First-principles data

ZrCd7Sb16 [#5] was studied in r2SCANh, where its mean atomic volume equals 31.5 Å^3/atom.
PtVO4 [#65] was studied in r2SCAN meta-GGA, where its mean atomic volume equals 10.3 Å^3/atom.